First-principles data

Within r²SCAN+rVV10, C8H20Cl4N2Pb (P2_1/c) is found to have a B/G of 2.66, a speed of longitudinal sound waves of 3.35 km/s, a shear-wave speed c_s of 1.67 km/s, an average elastic wave velocity v_m of 1.88 km/s, a characteristic Debye temperature Θ of 253 K and a lower limit of lattice thermal conductivity of 0.76 W/(m·K). Na2Co2(C2O4)3·2H2O (P21/c) was studied in r²SCAN+U+rVV10, where its B/G equals 2.38, its speed of longitudinal sound waves equals 4.62 km/s, its shear-wave speed c_s equals 2.40 km/s, its average elastic wave velocity v_m equals 2.68 km/s, its characteristic Debye temperature Θ equals 360 K and its lower limit of lattice thermal conductivity equals 1.1 W/(m·K). Within r²SCAN+rVV10, barium calcium phosphide (BaCa2P2) (P-3m1) is found to have a B/G of 1.75, a speed of longitudinal sound waves of 5.02 km/s, a shear-wave speed c_s of 2.86 km/s, an average elastic wave velocity v_m of 3.18 km/s, a characteristic Debye temperature Θ of 303 K and a lower limit of lattice thermal conductivity of 0.61 W/(m·K). Within r2SCAN meta-GGA, As2 Bi1 S3 Sc6 (C2/m) (remark: metallic, and in good metals electrons carry most of the heat) is found to have a B/G of 1.53, a speed of longitudinal sound waves of 5.76 km/s, a shear-wave speed c_s of 3.41 km/s, an average elastic wave velocity v_m of 3.77 km/s, a characteristic Debye temperature Θ of 413 K and a lower limit of lattice thermal conductivity of 0.94 W/(m·K).